{"compound": "Pb4HgSe2Te3", "space_group": "I4mm, tetragonal", "method": "r2SCAN+rVV10", "volume [Å³/atom]": 31}
{"compound": "BaSrIn2", "space_group": "R3m, rhombohedral", "method": "r2SCAN+SOC", "volume [Å³/atom]": 39}
{"compound": "Hf2Ti2Al3", "space_group": "P6/mmm", "system": "-1.5% uniaxial strain along [1-100]", "method": "DFT-PBEsol", "volume [Å³/atom]": 17}
{"compound": "rhombohedral Lu6MoO12", "method": "PET-OMat-S (machine-learned potential)", "volume [Å³/atom]": 13}